With r2SCAN, we obtain for the C54 TiSi2(001)/TaN(0001) (WC type, Ta-terminated) coincidence interface with Mn at a substitutional Si site (solute density one per 1.38 nm², 7:19 coincidence cell, 4.2° rotation, TaN strained by -1.2% and -1.8%, cell setting with a shortest and c longest) (remark: not checked against measurements; an idealized interface, with no sites tried inside the TaN; may depend strongly on the coverage; the host has moments that may be an artifact; the conductor would break within itself first) a free-surface segregation energy from a substitutional site in bulk TiSi2 (negative if bound) (solute on the TaN fracture surface) of -0.98 eV.